Computed values

According to r²SCAN+rVV10, one CO2 molecule in amorphous SiO2 of ordinary density, built by bond switching (at one cell's lowest site, centred 2.85 Å from the nearest atom of the undisturbed glass, closest contact C to O 2.87 Å, at rest) (remark: the glass is a bond-switching model) has a harmonic wavenumber ν̃ of the 7th highest guest mode in a rigid glass matrix of 60 cm-1 and a harmonic wavenumber ν̃ of the 8th highest guest mode in a rigid glass matrix of 50 cm-1.